- Pca2_1 Hf0.5Zr0.5O2 (101) slab in vacuum (8 cation layers), polar axis c, Hf and Zr in alternate planes, with 1 × (O added as a peroxide) on each face per 37 Å² cell: r2SCAN+rVV10 (remark: not checked against measurements; it may have no barrier to the lower form; only metastable) (d_7,8 − d_bulk)/d_bulk for cation planes numbered from the +P face -11.4 %